Computed values

compound & symmetry & system & functional & remark & surface energy [J/m²] \\
\hline
L10 NiPd & - & (110)-oriented surface & r2SCAN meta-GGA & - & 1.92 \\
NaSrNbVO$_6$ & P2$_1$, monoclinic & (012)-oriented surface & r2SCAN meta-GGA & may be polar & 0.95 \\
Cs4SnTe4 & I-42m & (210) surface & r2SCAN+rVV10 & - & 0.09 \\
Ni$_2$Pd$_3$ & P4/mmm, tetragonal & (105)-oriented surface & r2SCAN meta-GGA & - & 1.60 \\
Mn$_4$NiIr$_2$Ga & I-4m2, tetragonal & (114)-oriented surface & r2SCAN meta-GGA & - & 1.81 \\
ScMn2GaGe & I4mm & (105) surface & r2SCAN meta-GGA & - & 1.28 \\
KTlBiF$_6$ & P2$_1$/c, monoclinic & (100)-oriented surface & r2SCAN meta-GGA & may be polar & 1.20 \\
Nb$_{11}$B$_2$N$_5$ & Pmn2$_1$, orthorhombic & (010)-oriented surface & DFT (PBEsol) & - & 2.77 \\
RbLi(NO3)2 & Pc & (011) face & r2SCAN meta-GGA & - & 0.21 \\
W$_2$Re$_{10}$C$_7$ & R-3m, rhombohedral & (01-15)-oriented surface & r2SCAN meta-GGA & - & 3.75 \\
Mn$_2$Te$_3$ & P-31c, trigonal & (0001)-oriented surface & r2SCAN meta-GGA & - & 0.33 \\
CsMoO3F & P4bm & (001) surface & r2SCAN+rVV10 & may be polar & 1.21 \\